| compound | space group | functional | result |
|---|---|---|---|
| Rb2K2V2O7 | C2/m, No. 12 | hybrid DFT (HSE06) | calculated minimum direct band gap 5.18 eV |
| LiAgIn2Se4 | I-4, No. 82 | DD-RSH-CAM with spin-orbit coupling | calculated DD-RSH-CAM minimum direct gap minus fundamental gap 0.00 eV |
| RaCuO2 | Cmcm, No. 63 | DFT (r2SCAN) | cell volume per atom 17 Å³/atom |
| Re2TeSe3 | P-1 | optB86b-vdW | net magnetic moment μ 0.0 Bohr magnetons per atom |
| LaRhSe | P213, No. 198 | r2SCAN+rVV10 | mass per unit volume 7.82 g cm⁻³; atomisation energy per atom 5.49 eV atom⁻¹ |
| TaRh6B3 | P63mc | DFT (r2SCAN) | heat of formation -0.5 eV atom⁻¹ |
| NaB2F7 | P21212 | DFT-PBE | cell volume per atom 16 Å³/atom |
| LaCo2Zn2 | I4/mmm, No. 139 | DFT (r2SCAN) | cell volume per atom 17 Å³/atom |